DFT results

| Compound | Space group | Method | Result |
|---|---|---|---|
| L10 IrMn | - | r2SCAN, with independent particles | k (film, λ = 193 nm) 2.09; index of refraction of the film at 193 nm 1.08; thickness for OD 3 at 193 nm 54 nm |
| CoRuP | P4/nmm | r2SCAN, with independent particles | k (film, λ = 193 nm) 1.69; index of refraction of the film at 193 nm 1.52 |